Simulation summary

formula  symmetry  case  method  remark  result
FeZn2(001) surface  #63  6.3 Å thick film  HISS  doubtful: it includes the strain energy of another functional's geometry  surface energy σ 1.11 J/m2
GaAl7Sb7As  #25  -  PBEsol  -  ΔEf -0.13 eV/atom
Mg2Cd3Hg3Se2Te6  #1  -  HSE06  doubtful: it includes the strain energy of another functional's geometry  mixing enthalpy with respect to Cm MgCd3SeTe3 and Cm MgHg3SeTe3 1.115 meV atom⁻¹
Sc4In3N7  #71  neutral vacancy on the Sc sublattice (site 2 of 2), 28 atoms per supercell, pure elements as reference  r²SCAN+rVV10  -  defect formation enthalpy ΔHf 9.82 eV